- CuInSSe (space group Pmm2), (1,1) superlattice: DFT (LDA) elastic Debye temperature 259.4 K
- CuFeO4Sr2 (space group Amm2), (1,1) superlattice: MACE-MPA-0 (machine-learned potential) elastic Debye temperature 352.7 K
- AlLaSeTe (space group Pm), (1,1) superlattice: PET-OMAD-S (machine-learned potential) elastic Debye temperature 229.7 K
- Nb6GeSb (space group P-4m2), 2 + 2 superlattice: DFT-PBEsol elastic Debye temperature 380.6 K
- Ba2Cu2La2S3Se3 (space group Pm), (1,1) superlattice: PET-MAD-S 1.6 (machine-learned potential) elastic Debye temperature 239.7 K
- Ag2AuIn (space group P3m1): DFT (LDA) elastic Debye temperature 199.6 K
- Sc2SeZn (space group Cmcm): PET-MAD-S 1.6 (machine-learned potential) elastic Debye temperature 341.7 K
- Al10MoW (space group P321), (2,2) superlattice: DFT-HSE06 elastic Debye temperature 619.6 K
- AlGaPd2 (space group P4/mmm), (3,3) superlattice: DFT-PBEsol elastic Debye temperature 291.7 K
- AuCuMg4Sr2 (space group Amm2), (1,1) superlattice: PET-MAD-S 1.6 (machine-learned potential) elastic Debye temperature 236.6 K
- Mg3ZnS2Te2 (space group Pmm2): PET-MAD-S 1.6 (machine-learned potential) elastic Debye temperature 264.1 K
- Cd2CoCu3Mg2 (space group P4mm), (1,1) superlattice: PET-OMat-S (machine-learned potential) elastic Debye temperature 271.1 K
- Au2MnRhS4 (space group P2), (1,1) superlattice: MACE-MPA-0 (machine-learned potential) elastic Debye temperature 227.4 K
- GeLi2Se3 (space group Cc): PET-OMAD-S (machine-learned potential) elastic Debye temperature 189.5 K
- BaBi2CaPt4Sb2 (space group Pm), (1,1) superlattice: PET-MAD-S 1.6 (machine-learned potential) elastic Debye temperature 142.5 K
- CoIn2 (space group I4/mcm): DFT-PBEsol elastic Debye temperature 287.6 K
- SrCaGe2N2 (space group P4mm), 1 + 1 superlattice: DFT-r2SCAN elastic Debye temperature 387.4 K
- MgZnS2 (space group P3m1), 3 + 3 superlattice: BLYP+U elastic Debye temperature 355.7 K
- K6OSSe (space group P-3m1), (2,2) superlattice: DFT-PBEsol elastic Debye temperature 250.7 K
- Ag3InSb (space group Pmmn): PET-OMAD-S (machine-learned potential) elastic Debye temperature 192.0 K
- LaO8Ta2Y (space group P2), (1,1) superlattice: SevenNet-0 (machine-learned potential) elastic Debye temperature 381.0 K
- Mn5Fe (space group Cmmm): DFT-r2SCAN (remark: doubtful) elastic Debye temperature 463.8 K
- Cu6LiPd (space group P4/mmm), (1,1) superlattice: DFT-PBEsol elastic Debye temperature 367.0 K
- Nb2V2PdIn (space group Cmmm), 1 + 1 superlattice: PET-OMAD-S (machine-learned potential) elastic Debye temperature 296.4 K